Computed values

When a Ta atom (in C8H24N4Ta; bonded to 4 N, and to F of the surface) of reacted Ta(NMe2)5 (split into C8H24FN4Ta (with F from the slab, with no bond to the surface) and C2H6N (on Si)) on F-terminated Si(100)-(2×1) (one F per dimer atom) (surface coverage 0.85 nm⁻²) is calculated with PBEsol ΔSCF on r2SCAN+rVV10 geometries (remark: not checked against measurements; other products may be lower; less sure for a transition metal in a compound), the core-level Ta 4f7/2 binding-energy shift (relative to Ta bonded to 5 N in gaseous Ta(NMe2)5) is 0.90 eV.
When an O atom (neighbours Ga at 1.86 Å (which has 4 O), Ga at 1.92 Å (3 O), Ga at 1.98 Å (5 O); 2.4 Å from the defect) at an O vacancy (charge 0; the missing O was bonded to 1 In and 2 Ga; nearest metals In at 1.4 Å, Ga at 1.5 Å, Ga at 2.5 Å, In at 3.4 Å and Ga at 3.6 Å) in indium gallium oxide (amorphous, 1 In per 5 Ga) is calculated with r²SCAN (remark: not checked against measurements; a learned potential made the glass; with the core hole its sign may differ), the initial-state O 1s binding-energy shift (relative to its element's mean in the defect-free film) is 0.29 eV and the initial-state O 1s binding-energy shift (relative to the same atom without the defect) is 0.34 eV.
We ran r2SCAN ΔSCF on r2SCAN+rVV10 geometries on a W atom (bonded to 6 F, and to Ge of the surface) of intact adsorbed WF6 on pristine p(2×2)-reconstructed Ge(100) with buckled dimers (surface coverage 0.78 nm⁻²) (remark: not checked against measurements; partly dissociated, with a bond stretched by over 18%; less sure, as electrons probably drifted into a level that the hole pulls down; less sure for a transition metal in a compound) and found that its core-level W 4f7/2 binding-energy shift (relative to W bonded to 6 F in gaseous WF6) is -5.33 eV and its final-state (screening) part of the W 4f7/2 shift (relative to W bonded to 6 F in gaseous WF6) is -3.41 eV.
When a free-standing 0.67 nm thick (100) film of TaC [Fm-3m] (3 atomic layers) is calculated with RPBE on rescaled r2SCAN geometries, the density of states at the Fermi level is 0.315 states/(eV atom).